DFT results

According to DFT-r2SCAN, CrFe2NiB4 (space group Pmma) has a volume per atom of 8.1 Å^3/atom.

According to r2SCAN+rVV10, Sc2Ge2N4Se (space group Amm2) has a volume per atom of 14.8 Å^3/atom.